Calculated properties

compound  measured  method  hole effective mass (harmonic mean over directions) [m_e]
α-B  B (β-rhombohedral, R-3m): hole mass = 1.8 m_e  r²SCAN  0.264